Computed values

## AgPdTe (#129)
r2SCAN meta-GGA results
electron occupation of the 5p subshell per tellurium atom: 4.4
occupied Te 5p band center relative to the Fermi level: -3.84 eV